When the reaction Hf(NMe2)4 → Hf(NMe2)3* + NMe2* (Hf(NMe2)4 = tetrakis(dimethylamido)hafnium) at a full inhibitor layer of aniline (bound by aniline → C6H6N* + H*; 1.7 per nm²), less one molecule per cell, on amorphous HfO2 with no terminating surface groups (1.19 nm² cell) is calculated with r²SCAN+rVV10 (remark: not checked against measurements; one patch of a glass that a learned potential made; other bonds change too; the reference layer relaxed to a lower form), the reaction energy to the adsorbed products, relative to the separated reactants is -4.06 eV. When the reaction O-H* + CCTBA → O-Co2(CO)6(C6H10·H)* (CCTBA = dicobalt hexacarbonyl tert-butylacetylene) at a full inhibitor layer of (dimethylamino)trimethylsilane (bound by SiMe3(NMe2) + H* → SiC3H9* + C2H7N; 2.8 per nm²), less one molecule per cell, on a-SiO2 (4.1 OH/nm²) (1.45 nm² cell) is calculated with rev-vdW-DF2//r²SCAN+rVV10 (remark: not checked against measurements; one patch of a glass that a learned potential made; the slab has a lower form), the reaction energy to the adsorbed products, relative to the separated reactants is 1.27 eV. We ran ωB97M-V//r²SCAN+rVV10 on the reaction Hf(NEtMe)4 → Hf(NEtMe)3* + NEtMe* (Hf(NEtMe)4 = tetrakis(ethylmethylamido)hafnium) on a-Al2O3 surface covered with fluorine at 7.2 atoms/nm² (2.22 nm² cell) (remark: not checked against measurements; one patch of a glass that a learned potential made; the slab has a lower form) and found that its ΔE_rxn (separated reactants → adsorbed products, surface annealed) is -4.15 eV. When the reaction O-H* + Ru(PhEt)(Et-chd) → O-Ru(PhEt)(Et-chd·H)* (Ru(PhEt)(Et-chd) = (1-ethyl-1,4-cyclohexadiene)(ethylbenzene)ruthenium) on OH-terminated a-MoO3 (4.1 OH/nm²) as a model for molybdenum native oxide (1.46 nm² cell) is calculated with r²SCAN+rVV10 (remark: not checked against measurements; one patch of a glass that a learned potential made), the ΔE_rxn (separated reactants → adsorbed products, surface annealed) is -1.80 eV. We ran r²SCAN+rVV10 on the reaction [C3H3N2]* + Ru(tmm)(CO)3 → [C3H3N2]Ru(tmm)(CO)2* + CO (Ru(tmm)(CO)3 = tricarbonyl(trimethylenemethane)ruthenium) at a full inhibitor layer of imidazole (bound by imidazole → C3H3N2* + ½ H2; 6.1 per nm²), less one molecule per cell, on bare Cu(111) (1.48 nm² cell) (remark: not checked against measurements) and found that its reaction energy to the adsorbed products, relative to the separated reactants is 0.67 eV. We ran RPBE//r²SCAN+rVV10 on the reaction Ru(EtCp)2 → Ru(EtCp)* + EtCp* (Ru(EtCp)2 = bis(ethylcyclopentadienyl)ruthenium) on bare Ru(10-10) (0.92 nm² cell) (remark: not checked against measurements; its electronic state is in doubt; r2SCAN+rVV10's magnetism here may be an artefact) and found that its ΔE_rxn (separated reactants → adsorbed products, surface annealed) is -0.43 eV. When the reaction O-H* + Mo(C6H6)2 → O-Mo(C6H6)(C6H6·H)* on TiN(111) + 1 ML O (next-layer N sites) + 1/3 ML H (on O) (0.93 nm² cell) is calculated with r²SCAN+rVV10 (remark: not checked against measurements; a structure isn't fully relaxed), the ΔE_rxn (separated reactants → adsorbed products, surface annealed) is 0.19 eV. We ran optB88-vdW//r²SCAN+rVV10 on the reaction N-H* + HfCp(NMe2)3 → N-Hf(C5H5)(NMe2)2* + HNMe2 (HfCp(NMe2)3 = (cyclopentadienyl)tris(dimethylamido)hafnium) on amorphous Si3N4 surface with 4.3 NH2 nm⁻² and 4.3 NH nm⁻² (1.16 nm² cell) (remark: not checked against measurements; its edge-sharing tetrahedra may be unusually reactive; one patch of a glass that a learned potential made; the slab has a lower form) and found that its reaction energy to the adsorbed products, relative to the separated reactants is -1.11 eV, its reaction energy to the fully separated products, referenced to the separated reactants is -0.96 eV and its by-product desorption energy is 0.15 eV. When the reaction [C4H9S]* + MoCl5 → Cl* + [C4H9S]MoCl4 at a full inhibitor layer of butanethiol (bound by BuSH + OH* → C4H9S* + H2O; 5.8 per nm²), less one molecule per cell, on (0001) facet of hexagonal La2O3 bearing 10.0 hydroxyl (OH) groups per square nanometer (1.20 nm² cell) is calculated with r²SCAN+rVV10 (remark: not checked against measurements; other bonds change too; the slab has a lower form; the surface has many forms, and lower ones may exist), the reaction energy to the fully separated products, referenced to the separated reactants is -0.63 eV. We ran rev-vdW-DF2//r²SCAN+rVV10 on the reaction [C8H17S]* + MoO2Cl2 → Cl* + [C8H17S]MoO2Cl at a full inhibitor layer of 1-octanethiol (bound by OctSH → C8H17S* + ½ H2; 5.9 per nm²), less one molecule per cell, on bare molybdenum(110) (1.54 nm² cell) (remark: not checked against measurements; the reference layer relaxed to a lower form) and found that its reaction energy to the fully separated products, referenced to the separated reactants is 1.87 eV. We ran rev-vdW-DF2//r²SCAN+rVV10 on the reaction Cl* + Si3H8 → SiH3* + SiH2(SiH3)Cl on Si(100)-(2×1):Cl with one Cl per dimer atom (1.18 nm² cell) (remark: not checked against measurements; other bonds change too) and found that its reaction energy to the adsorbed products, relative to the separated reactants is -0.52 eV, its reaction energy to the fully separated products, referenced to the separated reactants is -0.24 eV and its by-product desorption energy is 0.29 eV. When the reaction O-H* + HfCl4 → O-HfCl3* + HCl on Si0.5Ge0.5(100), with OH on each dimer's Si and H on its Ge, on alternate sides of the row (1.22 nm² cell) is calculated with rev-vdW-DF2//r²SCAN+rVV10 (remark: not checked against measurements; one random arrangement of the alloy), the reaction energy to the adsorbed products, relative to the separated reactants is -0.78 eV, the reaction energy to the fully separated products, referenced to the separated reactants is -0.36 eV and the by-product desorption energy is 0.42 eV.